simple cubic Sb, pressure: 1 GPa by WC+SOC => calculated energy gap 0.0 eV; vs experimental value: Sb (amorphous) at ambient pressure: band gap 0.1 eV
Ge<sub>2</sub>SSe, nanosheet by WC => calculated energy gap 1.0 eV